[r²SCAN] orthorhombic AgAu5Zn2 (space group Immm, orthorhombic): CIELAB lightness L* = 89, a* coordinate in CIELAB color space = -2, CIE 1976 b* coordinate = 12, CIELAB chroma C* = 12
[r²SCAN] orthorhombic Ca3Au9Sn2 (space group Immm, orthorhombic): CIELAB lightness L* = 86, a* coordinate in CIELAB color space = 0.00, CIE 1976 b* coordinate = 5, CIELAB chroma C* = 5
[r²SCAN+U] cubic Mn2Pt2O7 (space group Fd-3m, cubic): CIELAB lightness L* = 48, a* coordinate in CIELAB color space = 6, CIE 1976 b* coordinate = -3, CIELAB chroma C* = 7
[r²SCAN] trigonal Sr2PtSn6 (space group P-3m1, trigonal): CIELAB lightness L* = 83, a* coordinate in CIELAB color space = -1, CIE 1976 b* coordinate = 0.00, CIELAB chroma C* = 1
[r²SCAN] tetragonal Zr4Ag3 (space group I4/mmm, tetragonal): CIELAB lightness L* = 80, a* coordinate in CIELAB color space = 0.00, CIE 1976 b* coordinate = -3, CIELAB chroma C* = 3
[r²SCAN] orthorhombic LiPd6Be5 (space group Immm, orthorhombic): CIELAB lightness L* = 79, a* coordinate in CIELAB color space = 1, CIE 1976 b* coordinate = 3, CIELAB chroma C* = 3
[r²SCAN] MnAuAl (space group P63/mmc): CIELAB lightness L* = 78, a* coordinate in CIELAB color space = 1, CIE 1976 b* coordinate = -2, CIELAB chroma C* = 3
[r²SCAN] ZrTaB4 (space group P6/mmm): CIELAB lightness L* = 79, a* coordinate in CIELAB color space = 1, CIE 1976 b* coordinate = 11, CIELAB chroma C* = 11
[r²SCAN] rhombohedral Pd4PtSn10 (space group R-3m, rhombohedral): CIELAB lightness L* = 85, a* coordinate in CIELAB color space = -3, CIE 1976 b* coordinate = 2, CIELAB chroma C* = 4
[r²SCAN] orthorhombic La4AgSnO (space group Cmcm, orthorhombic): CIELAB lightness L* = 73, a* coordinate in CIELAB color space = 1, CIE 1976 b* coordinate = 3, CIELAB chroma C* = 4
[r²SCAN] tetragonal RuPd2In3 (space group P4/mmm, tetragonal): CIELAB lightness L* = 73, a* coordinate in CIELAB color space = 9, CIE 1976 b* coordinate = 3, CIELAB chroma C* = 9
[r²SCAN] Nb6RhC4 (space group Cmcm): CIELAB lightness L* = 78, a* coordinate in CIELAB color space = 0.00, CIE 1976 b* coordinate = 6, CIELAB chroma C* = 6